With r2SCAN's bands fitted to HSE06's (with spin-orbit coupling), we obtain for ordered AgGaTe<sub>0.5</sub>S<sub>1.5</sub> in C2, No. 5 a band-gap energy of the bands employed, from HSE06 with spin-orbit coupling (SOC) of 1.86 eV.

Calculations on β-Ta in P4<sub>2</sub>/mnm, No. 136 with linear response in r2SCAN yield an electron-phonon mass enhancement parameter λ of 0.65. Experiment gives Ta (Im-3m) an electron–phonon coupling constant of 0.7 (tunnelling).

Calculations on La<sub>4</sub>Ir<sub>6</sub>O<sub>19</sub> in I23, No. 197 with DFT-r2SCAN yield a modulus of rigidity of 63 GPa and an elastic modulus of 164 GPa.

Calculations on crednerite (CuMnO<sub>2</sub>) with DFT-r2SCAN yield an energy of the first peak relative to the first inflection point of 2.6 eV.

With r2SCAN+rVV10, we obtain for ZnIn<sub>2</sub>SnSb<sub>4</sub> in I-42m, No. 121 a κ<sub>lat</sub> along the a axis at room temperature from the phonon Boltzmann equation in r2SCAN of 11.19 W/mK, a lattice thermal conductivity along the b axis at room temperature (BTE, r2SCAN) of 11.19 W/mK, a phonon thermal conductivity along the c axis at room temperature from r2SCAN Boltzmann transport calculations of 10.70 W/mK, a Λ at κ<sub>cum</sub>/κ<sub>L</sub> = 0.5 (r2SCAN phonon BTE, 300 K) of 209.6 nm, a κ<sub>L</sub> (avg., isotopically pure, 300 K, r2SCAN-BTE) of 11.14 W/mK and a τ<sub>4ph</sub>⁻¹/τ<sub>tot</sub>⁻¹ for heat-carrying modes (r2SCAN-BTE, T = 300 K) of 19.9 %.

With strained cells' levels (r2SCAN, without spin-orbit coupling), we obtain for CaLu<sub>2</sub>O<sub>4</sub> in Pnma, No. 62 an electron deformation potential of 2.4 eV.

With phonons at Γ and the response to a field (r2SCAN), we obtain for ScAlCO in R-3m (temperature: 900, bands: hse06, carriers: electrons, doping: 19) a total (electronic + ionic) dielectric constant passed to AMSET of 21.8 and an effective polar optical phonon energy ħω_po of 75 meV.

Calculations on Ti<sub>3</sub>GaO in Cmcm, No. 63 with DFT-r2SCAN yield a K<sub>0</sub> of 166 GPa.

With MPB, on r2SCAN with the gap of HSE06, we obtain for Ag<sub>8</sub>SiS<sub>6</sub> in Pna2<sub>1</sub>, No. 33 a smallest centre-to-centre separation of a waveguide pair at λ = 1550 nm of 1407 nm.

Calculations on NiCrTe<sub>4</sub> in C2/m, No. 12 with DFT-r2SCAN yield an average volume per atom of 25.9 Å3/atom.

Calculations on the (112) surface of Ni5B3 in I4/mcm (no spin) with DFT-r2SCAN yield a surface energy of 2.32 J m-2.

Calculations on Lu2WO6 in P42/mnm with DFT-HSE06 yield a theoretical E<sub>g</sub> (direct) of 4.20 eV, a crystallographic density D<sub>x</sub> of 8.95 g/cc and an E<sub>hull</sub> (compound itself excluded from the hull) of 61 meV per atom.